Formula; Space group; Method; N(EF) [per eV per atom]
Am3Bi; P63/mmc; r2SCAN+rVV10; 0.91